Calculations on tetragonal Nb5Ni4P4 (#87) (r2SCAN-relaxed structure) with PBEsol + Boltzmann transport with a constant mean free path (remark: the same calculation in r2SCAN missed its lab check; a component's sign depends on the scattering that is assumed) yield an ordinary RH at 295 K (H ∥ a, low-field limit, negative if electron-like) of 1.17 ×10⁻¹⁰ m³/C, an ordinary part of the weak-field Hall coefficient at 295 K for H//c (RH < 0 if electron-like) of 1.74 ×10⁻¹⁰ m³/C and a directionally averaged low-field Hall coefficient R0 at T = 295 K of 1.36 ×10⁻¹⁰ m³/C. Calculations on the gas-phase DEA reaction HfHF + e⁻ → HfH + F⁻ with r2SCAN-D4//ωB97X-D3(BJ) (remark: not checked against measurements) yield a 0 K thermochemical threshold energy of 3.62 eV. Calculations on randomly placed H atoms on N sites in TaN (P-6m2) (5.9 per 100 lattice sites, or 12% of the N sites, atoms at rest, averaged over directions) with PBEsol + Kubo-Greenwood (remark: not checked against measurements; over 15% unsure, as the sampled cells differ; unreliable and perhaps mostly an artifact, as the method gives even the perfect crystal a sizable resistivity; the host has few or slow carriers, so it may be off severalfold) yield an electrical resistivity in the T → 0 limit of 634 μΩ-cm and a residual resistivity per unit defect concentration of 110 μΩ cm per % of sites. Calculations on an O atom (bonded to 4 Zn; 3.27 Å from the defect) at interstitial H (charge -1; as H on metal; nearest metals Zn at 1.6 Å, In at 2.1 Å, Zn at 2.6 Å, Zn at 3.2 Å and Zn at 3.2 Å) in a-InZnO (In:Zn = 1:5) with HSE06 on r2SCAN geometries (remark: such values missed their lab check; a learned potential made the glass; usually not the lowest form at this charge) yield an electric quadrupole coupling constant C_Q of the O-17 nucleus of -2.36 MHz. Calculations on the wet-etch step in which HCl in water breaks the Ga-O bond of the Ga2O3 cluster model Ga(OH)F(H2O)-OGa(OH)2(H2O) (3 extra explicit H2O, [preassociated etchant] = 1 M, via initial coordination of the entering group to the metal) with ωB97M-V/C-PCM//B3LYP-D4 (remark: this method missed its lab check; includes the metal's uptake of water; the metal may hold too few waters; forms with a further bridge, which can be much lower, were left out) yield a Gibbs free energy of association of the separated reactants into the reactant complex at 25 °C of -47.7 kJ/mol, a first transition-state free energy referenced to the reactants at infinite separation (gallium–chlorine bond formation, 25 °C) of -15.6 kJ/mol, a ΔG of the intermediate vs. separated reactants (bond intact, new ligand other than H2O on the metal, 25 °C) of -59.5 kJ/mol, a relative free energy of TS2 at 25 °C (Ga-O cleavage, separated reactants taken as zero) of -23.8 kJ/mol and a G(product complex) − G(separated reactants) at 25 °C of -39.3 kJ/mol. Calculations on the reaction Ru(cymene)(chd)* → Ru(cyclo[C(C(CH3)2)CHCHC(CH3)CHCH])(chd)* + H* on Ru(0001) precovered with 5.7 NH per nm² (1.59 nm² cell, chd: 1,3-cyclohexadiene, cymene: p-cymene) with rev-vdW-DF2 (remark: this method missed its lab check on clean surfaces' barriers; the barrier may be too high, as the path starts above the reactants' lowest state; it binds differently on the clean surface) yield a ΔEa,app (covered − clean), with gas-phase reference states of 1.23 eV. Calculations on interstitial H in a non-crystalline In-Ga-Sn mixed oxide (In:Ga:Sn = 4:1:1 by moles of metal) (N = 155 atoms, sample 1) with r2SCAN (remark: a learned potential made the glass; not checked against measurements; the RPA puts such levels lower in energy) yield a (+1/-1) transition level below the conduction band minimum (most stable site for each charge state, hydride only for charge -1) of -1.42 eV. With r2SCAN, we obtain for an O atom (bonded to 1 In, 1 Ga and 2 Zn; to 1 In, 1 Ga and 1 Zn without the defect; 2.70 Å from the defect) at an O vacancy holding two H (charge 0; as two H on metals; the missing O was bonded to 1 In, 1 Ga and 2 Zn; nearest metals Ga at 1.8 Å, Zn at 1.8 Å, Zn at 2.5 Å, In at 2.9 Å and Zn at 3.5 Å) in a-InGaZnO (In:Ga:Zn = 1:3:6) (remark: such values missed their lab check; a learned potential made the glass; includes a lasting rearrangement of the glass) an electric quadrupole coupling constant C_Q of the O-17 nucleus of 3.76 MHz and an EFG asymmetry parameter η of 0.37. With ωB97X-D3(BJ), we obtain for gaseous GaH2(NMe3) (name: dihydrido(trimethylamine)gallium) a zero-point energy of 3.719 eV. With scalar-relativistic CCSD(T), we obtain for an isolated Ti⁰–I⁰ atom pair (lowest state found, referenced to the free atoms) (remark: not checked against measurements) an interaction energy at a separation of 1.5 Å of 25.26 eV, an interaction energy at a separation of 1.6 Å of 16.20 eV, an interaction energy at a separation of 2.2 Å of -1.619 eV and an interaction energy at a separation of 2.4 Å of -2.642 eV. With PBEsol, we obtain for polar orthorhombic (Pca21) HfO2 with Ca on 3.12% of the cation sites and compensating vacancies on 1.56% of the O sites (stress-free, one quasi-random Hf31CaO63 cell, lowest unconstrained path found for polarization reversal in 32 formula units) (remark: not checked against measurements) a barrier height for polarization switching of 55.0 meV per formula unit. With transition-state theory on rev-vdW-DF2//r2SCAN+rVV10, we obtain for the reaction O-H* + hexyne → O-(hexyne·H)* (hexyne = 3-hexyne) on Cu2O(100) with 5.6 bridging OH per nm² (a model of copper's native oxide) (1.43 nm² cell, gas at 10 Pa) (remark: this method missed its lab check on sticking probabilities; a lower path may exist) a log10 of net reaction events per site per second at 150 °C, disregarding competing reactions of -9.9, a log10 of net reaction events per site per second at 250 °C, disregarding competing reactions of -8.2, a log10 of net reaction events per site per second at 350 °C, disregarding competing reactions of -7.1 and a log10 of net reaction events per site per second at 450 °C, disregarding competing reactions of -6.4. With r2SCAN, we obtain for Na diffusing by the vacancy mechanism in cubic zirconium(III) nitride (#225) (occupying the Zr lattice site, associated with a missing Zr atom) a Bader charge on Na at the saddle point of 0.81 e, a magnetic moment of Na at the transition state of 0.0 μB, a transition-state relaxation volume of 2.9 Å3, a d_min(Na-N) at the TS of 2.22 angstrom and a d_min(Na-Zr) at the TS of 2.55 angstrom. Calculations on the reaction WF5* + H2 → WHF4* + HF on CH3-terminated a-SiO2 (a proxy for SiOCH, with Si-CH3 and OH coverages of 2.8 and 1.4 nm⁻², respectively) holding the species formed in O-H* + WF6 → O-WF5* + HF (1.45 nm² surface unit cell, gas-phase pressure of 10 Pa) with transition-state theory on HSE06-D3(BJ)//r2SCAN+rVV10 (remark: not checked against measurements; one patch of a glass that a learned potential made; the slab may have a lower form) yield an Arrhenius activation energy Ea with the adsorbed state as initial state, T = 250 °C of 1.78 eV, a log10 of the rate constant from the adsorbed state in s⁻¹ at 250 °C of -7.8, a decadic logarithm of the reverse reaction rate constant, k in s⁻¹, at 250 °C of 8.8 and a log10 γ (γ = reaction probability per collision) at 250 °C of -19.9. Calculations on polar orthorhombic (Pca21) Hf0.5Zr0.5O2 with Al on 12.5% of the cation sites and Ta on 12.5% of the cation sites (stress-free, one quasi-random Hf12Zr12Al4Ta4O64 cell, single domain, axis 1 the long one and 3 along the polarization as counted from fluorite) with r2SCAN+rVV10 (remark: not checked against measurements; uncertain, as one strain is very soft) yield a piezoelectric coefficient d31 of -14.8 pm/V, a piezoelectric coefficient d32 of -1.0 pm/V, a piezoelectric coefficient d15 of -11.1 pm/V and a piezoelectric coefficient d24 of 4.6 pm/V. With ωB97M-V//ωB97X-D3(BJ), we obtain for the gas-phase dissociation MoCpCl2⁻ → MoCpCl + Cl⁻ (remark: not checked against measurements) a fragmentation energy at 0 K of 2.10 eV. Calculations on the reaction NH* → H* + N* on W(110) with harmonic transition-state theory on RPBE//rev-vdW-DF2 yield a log10 of the forward rate coefficient in s⁻¹ at 200 °C of 1.7, a log10 of the forward rate coefficient in s⁻¹ at 300 °C of 3.7, a log10 of the forward rate coefficient in s⁻¹ at 400 °C of 5.2 and a log10 of the reverse rate constant in s⁻¹ at 300 °C, per site at unit coverages of 0.6. Calculations on La/Ta co-doped orthorhombic Pbcn HfO2 with 3.12% La and 3.12% Ta on the cation sites (σ = 0, single SQS configuration, Hf30LaTaO64) with PBEsol (remark: not checked against measurements) yield a shortest pseudocubic lattice parameter of 4.926 angstrom, an intermediate pseudocubic lattice constant of 5.209 angstrom and a long-axis lattice parameter of the pseudocubic cell of 5.715 angstrom. With r2SCAN, we obtain for a Si dangling bond (backed by two Ge and one O) near the interface of HfO2/SiO2 on Si0.75Ge0.25(001) strained to Si (0.4 Å into the Si0.75Ge0.25 from interface 4, the lower (001) face of Si0.75Ge0.25 against SiO2, total charge 0, reaction: Si-H + H′2 → Si-H′ + HH′) (remark: one path at one site in one model; the reactants have a lower arrangement; the same calculation in HSE06 missed its lab check) a barrier for the forward reaction of 1.66 eV and an energy change of the reaction (products minus reactants) of -0.68 eV. Calculations on an F atom (bonded to Si of the surface; F-surface Si 1.64 Å) of reacted F2 (split into 2 × F (on Si)) on Cl-covered Si(100)-p(2×1) with all dimers doubly occupied (one Cl per dimer Si) (adsorbed at an areal density of 0.85/nm²) with PBEsol ΔSCF on r2SCAN+rVV10 geometries (remark: other products may be lower) yield an EB(F 1s) (adsorbate-free surface E_vac = 0, calibrated to one experimental line) of 691.67 eV. Calculations on a Ga atom (bonded to 4 O; to 5 O without the defect; 2.99 Å from the defect) at an O vacancy holding two H (charge +2; as one H on metal and a hydroxyl; the missing O was bonded to 3 Ga; nearest metals Ga at 1.6 Å, Ga at 2.0 Å, Ga at 2.7 Å, Ga at 3.4 Å and Ga at 3.4 Å) in a-GaZnO (Ga:Zn = 2:1) with r2SCAN (remark: not checked against measurements; a learned potential made the glass; includes a lasting rearrangement of the glass; without the cell's charged background, about 0.2 eV higher per unit of positive charge; with the core hole its sign may differ) yield an initial-state Ga 1s core-level binding energy shift relative to the Ga average in the defect-free film of 0.09 eV and a ΔEB(Ga 1s, initial state) with respect to the same site in the defect-free cell of 0.05 eV. Calculations on Ca-Hf co-doped wurtzite AlN with 8.33% Ca and 8.33% Hf on the cation sites (zero pressure, one Al40Ca4Hf4N48 SQS, single-domain state) with r2SCAN (remark: not checked against measurements) yield an e33 of 1.67 C/m2, an e31 of -0.62 C/m2, an e15 of -0.33 C/m2 and an effective piezoelectric stress coefficient e31,f of a clamped film of -1.28 C/m2. Calculations on ML HfS2 atop polar ML CuInP2S6 (√3×√3 on 1×1 cells, rotated by 30°, the polar layer strained to fit, as the polar layer's dipole switches from away from HfS2 to toward it) with rev-vdW-DF2 (remark: not checked against measurements) yield an energy change per unit area of -1.62 meV Å⁻², a change in the vacuum-to-vacuum electrostatic potential difference, Δ(φ_above − φ_below) of 0.906 V, a change in the valence band discontinuity ΔEv (HfS2 minus polar layer) of -0.444 eV, a change in conduction band alignment (CBM of HfS2 referenced to the polar layer's CBM) of -0.511 eV and a shift in mean atomic-site electrostatic potential of HfS2 with respect to that of the polar layer of 0.491 V. With transition-state theory with Eckart tunneling on ωB97M-V//ωB97X-D3(BJ), we obtain for the protonolysis reaction HfCl4(g) + CH3OH(g) → Hf(CH3O)Cl3(g) + HCl(g) (remark: this method missed its lab check on rates) a log₁₀ reaction probability per collision (100 °C, high-pressure limit) of -4.4, a log₁₀ reaction probability per collision (200 °C, high-pressure limit) of -4.5, a log₁₀ reaction probability per collision (300 °C, high-pressure limit) of -4.5 and a log₁₀ reaction probability per collision (400 °C, high-pressure limit) of -4.4.